DFT results

Q: What does r²SCAN+rVV10 give for KCu2TaSe4 (Ama2)?
A: The min ω_opt(Γ) is 34 cm⁻¹, the ω_max(Γ) with LO–TO splitting is 297 cm⁻¹ and the dielectric factor 1/ε∞ − 1/ε0 in the Fröhlich coupling is 0.0797.

Task: estimate the rev-vdW-DF2 result for In3Te2Se2 (C2/m).
Answer: ΔEf -0.37 eV atom⁻¹

Q: What does DFT (r2SCAN) give for Sc8As6Se (Fm-3m)?
A: The ΔEf is -1.50 eV atom⁻¹.

Task: estimate the DFT (r2SCAN) result for Mg2RhSi (P63/mmc).
Answer: calculated density 4.48 g/cc, energy relative to competing phases -26 meV/atom, cohesive energy of the solid 3.97 eV atom⁻¹ and Fermi-level density of states 0.19 per eV per atom

Task: estimate the hybrid DFT (HSE06) result for Rb3PdO2 (P41212).
Answer: calculated Eg 1.68 eV

Q: What does r²SCAN+rVV10 give for Hg3TeSe2 (Cc)?
A: The magnetization M is 0.00 Bohr magnetons per atom.

Task: estimate the DFT (r2SCAN) result for Ni7Be (Fm-3m).
Answer: ΔEf -0.07 eV atom⁻¹

Task: estimate the r²SCAN+rVV10 result for the PbNd2Si2Se8(010) surface (Cc).
Answer: surface energy 0.43 J/m2

Q: What does vdW-DF3-opt2 give for SnSb2Te4 (R-3m)?
A: The magnetization M is 0.00 Bohr magnetons per atom.

Q: What does r²SCAN+rVV10 give for Rb3Cd4 (Cmcm)?
A: The magnetization M is 0.00 Bohr magnetons per atom.

Q: What does DFT (r2SCAN) give for Nb3VS6 (P6322)?
A: The ΔEf is -1.41 eV atom⁻¹.

Task: estimate the DFT (r2SCAN) result for antiperovskite Mn3RhN.
Answer: magnetization M 0.00 Bohr magnetons per atom